Computed values

We ran r2SCAN on one impact of a neutral 35 eV Ar atom on Si(100)-(2×1) with Br-saturated dimers (1 Br on each dimer Si) (incident along the normal, aimed at a point 0.1 Å from the highest Si atom, on a line that passes 0.77 Å from Br 2.1 Å above the top and 0.10 Å from Si at the top, slab at 0 K) (remark: not checked against measurements; a longer run might end differently; one trajectory, not a mean) and found that its lasting energy change (of the relaxed slab and whatever left it, at rest, over the untouched slab and the free projectile) is 2.40 eV.